Crystal & Space group & System & Functional & Remark & Result \\
\hline
Mg3Al2Se6 & R3 & neutral Se vacancy (site 1 of 4), 33-atom cell & DFT-LDA & - & computed max. energy gap near E$_F$ 1.903 eV; computed HOMO-LUMO energy gap ΔE$_{HL}$ 1.903 eV \\
α-Mg$_2$C$_3$ & - & gold on the magnesium site (AuMg), substitution level 1/12 & r2SCAN meta-GGA & - & substitutional energy 3.72 eV \\
MgAu8Al2 & C2/m & - & PET-OMAD-S (machine-learned potential) & - & E$_{form}$ -0.34 eV/atom \\
trigonal W$_2$Nb & P$\bar{3}$m1 & (10$\bar{1}$0) surface plane, t$_{film}$ = 11.7 Å & r2SCAN meta-GGA & - & surface energy per unit area 3.51 J m-2 \\
beta-Nb$_2$C & - & - & DFT (PBEsol) & - & DOS near E$_F$ (about ±0.4 eV) 0.500 states/eV per atom \\
cubic In$_2$AuPd & Fm$\bar{3}$m & (110) surface plane, t$_{film}$ = 11.7 Å & HSE06 hybrid DFT & doubtful: it includes the strain energy of another functional's geometry & surface energy per unit area 0.56 J m-2 \\
trigonal ordered AlAs$_{0.5}$Sb$_{0.5}$ & P3m1 & (11$\bar{2}$0) surface plane, t$_{film}$ = 4.2 Å & r2SCAN meta-GGA & - & surface energy per unit area 0.53 J m-2 \\
orthorhombic Ge$_2$Si & Pmm2 & neutral antisite silicon on the germanium sublattice (SiGe) (site 8 of 8), 48 atoms per supercell & GW (G0W0 from r2SCAN) & - & computed max. energy gap near E$_F$ 0.622 eV; computed HOMO-LUMO energy gap ΔE$_{HL}$ 0.622 eV \\
Ba2Au & Fd-3m & - & r2SCAN+SOC & doubtful: it includes the strain energy of another functional's geometry & E$_{form}$ -0.56 eV/atom \\
tetragonal Cu$_3$LaBa$_2$O$_7$ & P4mm & - & HSEsol & - & DOS near E$_F$ (about ±0.4 eV) 0.245 states/eV per atom \\
orthorhombic In$_6$La$_5$Sr & Immm & (001) surface plane, t$_{film}$ = 8.3 Å & r2SCAN+SOC & doubtful: it includes the strain energy of another functional's geometry & surface energy per unit area 0.85 J m-2 \\
CaHgI2 & #166 & - & PET-OMat-S (machine-learned potential) & - & E$_{form}$ -1.31 eV/atom \\
tetragonal SnZn$_2$MgSe$_4$ & I$\bar{4}$2m & - & SCAN+rVV10 & doubtful: the cell and its end members may not have kept one structure & alloy formation enthalpy from the I$\bar{4}$2m parent compounds Zn$_3$SnSe$_4$ and Mg$_3$SnSe$_4$ 14.89 meV/atom \\
tetragonal Al$_3$CuNi$_2$ & P4/mmm & (110) surface plane, t$_{film}$ = 4.1 Å & r2SCAN meta-GGA & doubtful & DOS near E$_F$ (about ±0.2 eV) 0.518 states/eV per atom \\
rhombohedral Al$_2$Ga$_4$InP$_7$ & R3m & neutral antisite indium on the phosphorus sublattice (InP) (site 3 of 7), 42-atom supercell, referenced to the pure elements & r2SCAN meta-GGA & - & E$_{form}$ 4.26 eV \\
ε-Ti$_2$N & - & cerium on the titanium site (CeTi), 25% Ce-doped & r2SCAN+D3(BJ)-ATM & - & DOS near E$_F$ (about ±0.4 eV) 1.018 states/eV per atom \\